DFT results

| formula | space group | functional | remark | formation energy referenced to the R3m phases of FeCo<sub>2</sub>Ni and FePt<sub>2</sub>Ni [meV/atom] |
|---|---|---|---|---|
| rhombohedral Fe<sub>2</sub>CoPt<sub>3</sub>Ni<sub>2</sub> | R3m | EAM (force field) | doubtful: the cell and its end members may not have kept one structure | -19.80 |
| Fe2Co3PtNi2 | R3m | PET-OMat-S (machine-learned potential) | doubtful: the cell and its end members may not have kept one structure | 37.03 |
| rhombohedral FeCoPtNi | R3m | DFT-PBE | doubtful: the cell and its end members may not have kept one structure | 42.12 |